First-principles data

an O vacancy with added 2 H near the interface of monoclinic HfO2(001) on amorphous SiO2 (0.5 Å into the monoclinic HfO2 from interface 2) was studied in r²SCAN (remark: one site in one model; includes a wider rearrangement of the stack; not checked against measurements), where its binding energy (positive if bound) relative to 2 separate atoms of interstitial H 3.2 Å into the amorphous SiO2 (Fermi level at mid-gap of monoclinic HfO2) equals 0.40 eV and its binding energy (positive if bound) relative to 2 separate atoms of interstitial H 3.2 Å into the amorphous SiO2 (Fermi level at the CBM of monoclinic HfO2) equals 2.28 eV.